First-principles data

Calculations on a surface Co atom (bonded to 9 Co, and to 2 C and Co of the adsorbate; 0.2 Å above the adsorbate-free surface's top heavy atom; one of 2 alike) beside intact adsorbed CoCp2 on clean (0001) surface of cobalt (adsorbed at an areal density of 1.19/nm²) with r²SCAN ΔSCF on r²SCAN+rVV10 geometries (remark: its lab check passed, but had no case like this; partly dissociated, with a bond stretched by over 18%; its calibration, in a metal, may not carry over; at best metastable, as a reacted form is lower; about the mean of a spin-split line) yield a core-level Co 2p3/2 binding energy (from the Fermi level, calibrated to one measured line) of 778.33 eV.